{"formula": "La8GaAl2", "sg": "C2/m", "xc": "r2SCAN meta-GGA", "colour CIELAB (L*)": 84, "colour CIELAB (a*)": 1, "colour CIELAB (b*)": -1, "colour CIELAB (C*)": 2}
{"formula": "Ca2InAl", "sg": "P4/mmm", "xc": "r2SCAN meta-GGA", "colour CIELAB (L*)": 80, "colour CIELAB (a*)": 8, "colour CIELAB (b*)": -5, "colour CIELAB (C*)": 9}
{"formula": "NbPdRu", "sg": "C2/m, No. 12", "xc": "r2SCAN meta-GGA", "colour CIELAB (L*)": 82, "colour CIELAB (a*)": 1, "colour CIELAB (b*)": 1, "colour CIELAB (C*)": 1}
{"formula": "V3W4Mo4", "sg": "C2/m", "xc": "r2SCAN meta-GGA", "colour CIELAB (L*)": 80, "colour CIELAB (a*)": 1, "colour CIELAB (b*)": 1, "colour CIELAB (C*)": 1}
{"formula": "Ti3GaC", "sg": "P2/m", "xc": "r2SCAN meta-GGA", "colour CIELAB (L*)": 76, "colour CIELAB (a*)": 0.00, "colour CIELAB (b*)": 2, "colour CIELAB (C*)": 2}
{"formula": "AuCa2FeN", "sg": "P4/mmm, No. 123", "xc": "r2SCAN meta-GGA", "colour CIELAB (L*)": 76, "colour CIELAB (a*)": -7, "colour CIELAB (b*)": 3, "colour CIELAB (C*)": 8}
{"formula": "NbPTi2", "sg": "Pnma, No. 62", "xc": "r2SCAN meta-GGA", "colour CIELAB (L*)": 79, "colour CIELAB (a*)": 1, "colour CIELAB (b*)": 0.00, "colour CIELAB (C*)": 1}
{"formula": "Sc3Pd12Sn", "sg": "P4/mmm", "xc": "r2SCAN meta-GGA", "colour CIELAB (L*)": 81, "colour CIELAB (a*)": -2, "colour CIELAB (b*)": -7, "colour CIELAB (C*)": 8}
{"formula": "VMo2", "sg": "Cmcm", "xc": "r2SCAN meta-GGA", "colour CIELAB (L*)": 82, "colour CIELAB (a*)": -2, "colour CIELAB (b*)": 3, "colour CIELAB (C*)": 4}
{"formula": "Ge7Rh2Sr3", "sg": "Cmmm, No. 65", "xc": "r2SCAN meta-GGA", "colour CIELAB (L*)": 77, "colour CIELAB (a*)": 1, "colour CIELAB (b*)": 5, "colour CIELAB (C*)": 5}
{"formula": "Mg2Pt9Ti", "sg": "P4/mmm, No. 123", "xc": "r2SCAN meta-GGA", "colour CIELAB (L*)": 86, "colour CIELAB (a*)": -1, "colour CIELAB (b*)": 3, "colour CIELAB (C*)": 3}
{"formula": "Ge2RuTb2", "sg": "C2/m, No. 12", "xc": "r2SCAN meta-GGA", "colour CIELAB (L*)": 72, "colour CIELAB (a*)": 3, "colour CIELAB (b*)": -1, "colour CIELAB (C*)": 3}
{"formula": "CuCr2PuO8", "sg": "Cmmm", "xc": "r2SCAN+U", "colour CIELAB (L*)": 59, "colour CIELAB (a*)": -3, "colour CIELAB (b*)": 0.00, "colour CIELAB (C*)": 3}
{"formula": "layered perovskite Sr2RuO4", "sg": "I4/mmm", "xc": "r2SCAN meta-GGA", "colour CIELAB (L*)": 50, "colour CIELAB (a*)": -10, "colour CIELAB (b*)": 1, "colour CIELAB (C*)": 10}
{"formula": "ZrTaNbIr", "sg": "F-43m", "xc": "r2SCAN meta-GGA", "colour CIELAB (L*)": 81, "colour CIELAB (a*)": -1, "colour CIELAB (b*)": -2, "colour CIELAB (C*)": 2}
{"formula": "LuTl3", "sg": "Pm-3m, No. 221", "xc": "r2SCAN meta-GGA", "colour CIELAB (L*)": 89, "colour CIELAB (a*)": 1, "colour CIELAB (b*)": 7, "colour CIELAB (C*)": 7}
{"formula": "IrMnRh4", "sg": "Cmmm, No. 65", "xc": "r2SCAN meta-GGA", "colour CIELAB (L*)": 88, "colour CIELAB (a*)": 1, "colour CIELAB (b*)": 2, "colour CIELAB (C*)": 2}
{"formula": "NdPdSn", "sg": "P-62m, No. 189", "xc": "r2SCAN meta-GGA", "colour CIELAB (L*)": 75, "colour CIELAB (a*)": 3, "colour CIELAB (b*)": 1, "colour CIELAB (C*)": 3}
{"formula": "GaRh4Sb3Sr2", "sg": "P-4m2, No. 115", "xc": "r2SCAN meta-GGA", "colour CIELAB (L*)": 77, "colour CIELAB (a*)": 0.00, "colour CIELAB (b*)": 5, "colour CIELAB (C*)": 5}
{"formula": "Y2PdAl", "sg": "Fm-3m", "xc": "r2SCAN meta-GGA", "colour CIELAB (L*)": 69, "colour CIELAB (a*)": 4, "colour CIELAB (b*)": 9, "colour CIELAB (C*)": 10}
{"formula": "Ge4Ir2Pt", "sg": "C2/m, No. 12", "xc": "r2SCAN meta-GGA", "colour CIELAB (L*)": 75, "colour CIELAB (a*)": -2, "colour CIELAB (b*)": 4, "colour CIELAB (C*)": 4}
{"formula": "AgZn3", "sg": "Pmm2", "xc": "r2SCAN meta-GGA", "colour CIELAB (L*)": 86, "colour CIELAB (a*)": -1, "colour CIELAB (b*)": -5, "colour CIELAB (C*)": 5}
{"formula": "GeLaPt3", "sg": "P4mm, No. 99", "xc": "r2SCAN meta-GGA", "colour CIELAB (L*)": 78, "colour CIELAB (a*)": 3, "colour CIELAB (b*)": 3, "colour CIELAB (C*)": 4}
{"formula": "ZrPd6Pt", "sg": "P4/mmm", "xc": "r2SCAN meta-GGA", "colour CIELAB (L*)": 83, "colour CIELAB (a*)": -3, "colour CIELAB (b*)": 1, "colour CIELAB (C*)": 3}
{"formula": "GaPd4Pt3", "sg": "C2/m, No. 12", "xc": "r2SCAN meta-GGA", "colour CIELAB (L*)": 85, "colour CIELAB (a*)": 0.00, "colour CIELAB (b*)": 4, "colour CIELAB (C*)": 4}
{"formula": "Bi2OY2", "sg": "C2/m, No. 12", "xc": "r2SCAN+rVV10", "colour CIELAB (L*)": 70, "colour CIELAB (a*)": -1, "colour CIELAB (b*)": 0.00, "colour CIELAB (C*)": 1}
{"formula": "AsSc4SiTe2", "sg": "P2/m, No. 10", "xc": "r2SCAN meta-GGA", "colour CIELAB (L*)": 68, "colour CIELAB (a*)": 4, "colour CIELAB (b*)": 2, "colour CIELAB (C*)": 4}
{"formula": "La3Rh2Al9", "sg": "Immm", "xc": "r2SCAN meta-GGA", "colour CIELAB (L*)": 79, "colour CIELAB (a*)": -1, "colour CIELAB (b*)": 2, "colour CIELAB (C*)": 2}
{"formula": "AuP2", "sg": "Cmmm, No. 65", "xc": "r2SCAN meta-GGA", "colour CIELAB (L*)": 71, "colour CIELAB (a*)": 3, "colour CIELAB (b*)": 9, "colour CIELAB (C*)": 10}
{"formula": "B2Mn2Sc", "sg": "I4/mmm, No. 139", "xc": "r2SCAN meta-GGA", "colour CIELAB (L*)": 80, "colour CIELAB (a*)": -1, "colour CIELAB (b*)": 1, "colour CIELAB (C*)": 1}
{"formula": "TiVGaN", "sg": "P-3m1", "xc": "r2SCAN meta-GGA", "colour CIELAB (L*)": 78, "colour CIELAB (a*)": 2, "colour CIELAB (b*)": 3, "colour CIELAB (C*)": 4}
{"formula": "Al4CuLa3", "sg": "Pmmn, No. 59", "xc": "r2SCAN meta-GGA", "colour CIELAB (L*)": 81, "colour CIELAB (a*)": -3, "colour CIELAB (b*)": 1, "colour CIELAB (C*)": 3}